Within HSE06-D3(BJ)//r²SCAN+rVV10, the reaction O-Hf(C5H5)(NMe2)2* + NH3 → O-Hf(C5H5)(NH2)(NMe2)* + HNMe2 (co-reactant's ligand exchange; following O-H* + HfCp(NMe2)3 → O-Hf(C5H5)(NMe2)2* + HNMe2; the grafted Hf is bonded to one O of the surface) on hydroxylated α-cristobalite SiO<sub>2</sub>(101) with 4.9 single silanols per nm² (slab model with a 1.63 nm² lateral cell) (remark: r2SCAN+rVV10 missed its lab check on barriers; a higher saddle may lie on the way; a lower path may exist) is found to have an activation barrier (from the adsorbed state) of 1.23 eV and a transition-state energy (relative to the separated reactants) of 0.51 eV.

the antipolar Pbca phase of HfO<sub>2</sub> with 3.12% Si substitution on the cation sublattice (fully relaxed Hf<sub>31</sub>SiO<sub>64</sub> supercell, one special quasi-random structure) was studied in LDA (remark: not checked against measurements), where its energy relative to the polar Pca21 phase equals -6.4 meV per formula unit.